Formula, Space group, System, Method, Remark, Result
gas-phase dissociation GaMe2(NH2) → GaMe2 + NH2, -, -, r²SCAN-D4//ωB97X-D3(BJ), not checked against measurements, ΔE_diss(0 K) 3.78 eV
isolated neutral Cl–Cl atom pair, -, "lowest electronic state found, relative to the separate atoms", scalar-relativistic CCSD(T), "not checked against measurements; less sure, as one determinant describes the pair poorly", potential energy of interaction with the atoms 0.15 Å apart 10259.6 eV; potential energy of interaction with the atoms 0.2 Å apart 5892.9 eV; potential energy of interaction with the atoms 0.25 Å apart 3727.8 eV; potential energy of interaction with the atoms 0.3 Å apart 2566.7 eV
elementary step AlH(CH₃)₂I* + TiI₃* → Ti(CH₃)I₃* + AlH(CH₃)I* on the Al-terminated (110) surface of γ-TiAl, -, -, r²SCAN+rVV10//rev-vdW-DF2, "the same calculation in rev-vdW-DF2 missed its lab check; an adsorbate has partly split; the energy of spin polarization is rev-vdW-DF2's; only an estimate, as no saddle converged; the slab's lower magnetic state isn't used", activation barrier with respect to the separately adsorbed reactants 0.20 eV
N + Ni system (two neutral atoms in free space), -, "lowest electronic state found, the interaction energy over the bare nuclei's repulsion", scalar-relativistic r²SCAN, not checked against measurements, φ(r = 0.4 Å) 0.112; φ(r = 0.45 Å) 0.0887; φ(r = 0.5 Å) 0.0691; φ(r = 0.6 Å) 0.0420; φ(r = 0.7 Å) 0.0261; φ(r = 0.8 Å) 0.0166
ferroelectric Pca2_1 Hf₀.₅Zr₀.₅O₂(001) film sandwiched between Ta(110) electrodes under short-circuit conditions, -, "8 cation planes thick, ordered alloy, bcc Ta strained to fit the film, abrupt single-domain model, polarization counted from cubic fluorite", HSE06 band edges on the r²SCAN+rVV10 line-up, this method missed its lab check, electron SBH at the interface on the tail side of the polarization vector 1.64 eV; EC − EF at the interface that the polarisation points towards 2.01 eV; Φp (P pointing away from the interface) 4.14 eV; p-type Schottky barrier with polarisation pointing towards the interface 3.77 eV
diamond-cubic Ge, "Fd3̄m, no. 227", "substitutional lithium, charge -3, Li relaxed off the site, like an interstitial beside a vacancy", GGA-PBEsol, "rough, as its electronic state depends on the k-points; the host's gap nearly or wholly closes in this functional; rough, as a distortion around the defect is nearly unstable; the force constants are rough; sensitive to a small gap between the defect's levels", Li–Ge stretching force constant for the 3 nearest Ge atoms among the neighbors of Li and of its initial site 2.1 eV/Å²; longitudinal spring constant between lithium and its 4th through 6th nearest germanium atoms among the neighbors of its relaxed and initial positions 1.7 eV/Å²; longitudinal spring constant between lithium and its 7th through 8th nearest germanium atoms among the neighbors of its relaxed and initial positions 0.5 eV/Å²; longitudinal spring constant between lithium and its 9th nearest germanium atom among the neighbors of its relaxed and initial positions 0.2 eV/Å²; longitudinal spring constant between lithium and its 10th through 12th nearest germanium atoms among the neighbors of its relaxed and initial positions 0.0 eV/Å²
ZrCl₂(OH)⁻ formation through loss of neutral OH in DEA to gaseous ZrCl₂(OH)₂, -, -, r²SCAN-D4//ωB97X-D3(BJ), not checked against measurements, thermochemical reaction threshold ΔE(0 K) 4.47 eV
the gas-phase ion-pair formation e⁻ + ZnEt(OH) → Zn(OH)⁻ + C2H5⁺ + e⁻, -, -, r²SCAN-D4//ωB97X-D3(BJ), not checked against measurements, thermochemical reaction threshold ΔE(0 K) 9.57 eV